Formula	Space group	Case	Functional	Remark	Result	experiment
(100)-oriented ordered Mg0.4Cd0.6S0.6Se0.4 surface	Imm2	4.2-Å-thick slab	AM05	-	calculated smallest direct gap 2.486 eV	-
Ti2SiAsTe2	-	neutral V_Te defect in a sheet, 24 atoms/cell	hybrid DFT (HSE06)	-	density of states within about 0.4 eV of the Fermi level 0.351 states/eV per atom	-
(010)-oriented Al2Ge2O7 surface	P21/c	4.8-Å-thick slab	DFT (LDA)	-	ionization energy 7.8 eV	-
SnZrMoHfSe8	P-1	-	rev-vdW-DF2	-	volume 24 Å³/atom	-
AuRa2O3	-	(001)-oriented film, thickness t ≈ 13 Å (ordered-cell indices)	DFT (r2SCAN)	-	work function 1.2 eV	-
Zn3ZrSc	-	(010)-oriented film, ~13 Å thick, indexed on the ordered crystal's axes, outermost Sc replaced by Mg	DFT (r2SCAN)	-	calculated band gap 0.0 eV	-
ordered Cd0.25Hg0.25Zn0.5Se	Pm	neutral V_Zn defect (site 2 of 2), 32 atoms/cell	DFT (r2SCAN)	-	mean outward shift of the defect site's first shell of neighbours -0.049 Å; largest shift of a host atom 0.235 Å	-
InCs2Br5	I4mm	-	hybrid DFT (HSE06)	-	shear modulus (Hill average) 2.60 GPa; Young's modulus (Hill average) 7.02 GPa; elastic constant C11 11.84 GPa; elastic constant C12 5.55 GPa; elastic constant C13 6.13 GPa; elastic constant C33 10.97 GPa	-
ordered Ga0.625Al0.375Se0.5S0.5	P3m1	-	HSE06+D3(BJ)	-	calculated widest gap near the Fermi level 1.655 eV; calculated gap between filled and empty levels 1.655 eV	-
Zn3Pt	Pmmn	-	r2SCAN+SOC	-	density of states within about 0.2 eV of the Fermi level 0.264 states/eV per atom	-
CdUO4	Cmmm	neutral U_Cd defect, 24-atom cell, μi = μi(pure element)	DFT (r2SCAN)	-	formation energy -6.9 eV	-
Tl5Te3	I4/mcm	S_Te defect (10-fold site), 1 in every 12 substituted	DFT (r2SCAN)	-	lattice constant a 9.081 Å; lattice constant c 12.79 Å; mean distance from the doped site to its 10 nearest neighbours 3.470 Å; change in volume per atom 0.007 %	-
TaV4Mo5	P4/mmm	(101) surface, 9.0 Å film	DFT (PBEsol)	-	work function 4.0 eV	-
4H-SnS2	P63mc	Cu_Sn defect, 1 in every 8 substituted	DFT (r2SCAN)	-	net spin moment of the cell 1 μB; largest spin moment on one atom 0.269 μB	-
AlIn6Mg5	Immm	-	PET-OMAD-S (machine-learned potential)	-	formation energy -0.1 eV/atom	-
(010)-oriented PtSeTe surface	C2/m	8.0-Å-thick slab	PET-OMat-S (machine-learned potential)	-	surface energy 0.7 J/m2	-
CsMgI3	P63/mmc	(10-10) surface, 7.0 Å film	hybrid DFT (HSE06)	-	calculated band gap 4.6 eV	bulk CsMgI3 (CsNiCl3 type, P63/mmc): band gap = 4.8 eV (approximate value)
WV3SeTe7	Cm	-	r2SCAN+rVV10	-	density of states within about 0.4 eV of the Fermi level 0.274 states/eV per atom; spin polarisation near the Fermi level 32.24 %; largest spin moment on one atom 1.257 μB	-
Al6Cu2NiPt	P3m1	-	HSEsol	-	density of states within about 0.4 eV of the Fermi level 0.159 states/eV per atom	-
ZrAuGa	P-6m2	(11-20) surface, 8.7 Å film	DFT (r2SCAN)	-	calculated band gap 0.0 eV	-
(010)-oriented InTi4 surface	Immm	5.8-Å-thick slab	DFT (r2SCAN)	-	calculated band gap 0.0 eV	-
ordered In2S1.5Se1.5	Cm	neutral V_In defect (site 3 of 4), 30-atom cell, μi = μi(pure element)	PET-OMat-S (machine-learned potential)	-	formation energy 3.7 eV	-
(11-20)-oriented FeOsBaO6 surface	P312	10.2-Å-thick slab	DFT (PBEsol)	doubtful	largest spin moment on one atom 2.616 μB	-
Ga2InSb3	Cc	Ti_Ga defect (site 1 of 2), 1 in every 12 substituted	DFT (r2SCAN)	-	net spin moment of the cell 1 μB; largest spin moment on one atom 0.942 μB	-
(001)-oriented CdSe surface	P42/mnm	4.3-Å-thick slab	hybrid DFT (HSE06)	-	surface energy 0.3 J/m2	-
(110)-oriented Au3Ni surface	P4/mmm	4.1-Å-thick slab	DFT (PBEsol)	-	net magnetic moment 0.1 μB/atom	-
Zn5MgS5Se	Cm	neutral Mg_Zn defect (site 3 of 5), 36-atom cell, μi = μi(pure element)	r2SCAN+D3(BJ)	doubtful: it includes the strain energy of another functional's geometry	formation energy -1.3 eV	-
NiCu3O4	Fmmm	-	r2SCAN-L	doubtful: it includes the strain energy of another functional's geometry	energy of mixing from CuO and NiO in the P42/mmc structure -9.620 meV/atom	-
LaRhGa	P-62m	(10-10) surface, 12.3 Å film	DFT (PBEsol)	-	surface energy 1.2 J/m2	-
La5BaSb6	C2/m	-	HSEsol	-	calculated band gap 0.0 eV	-
Fe3LaCa2O9	P-3m1	-	DFT (r2SCAN)	-	density of states within about 0.4 eV of the Fermi level 0.230 states/eV per atom; spin polarisation near the Fermi level -18.23 %; largest spin moment on one atom 3.396 μB	-
Pb2ZrTiO6	R3m	In substituting for Pb (site 2 of 2), 1 in 8	hybrid DFT (HSE06)	-	substitution energy 1.1 eV	-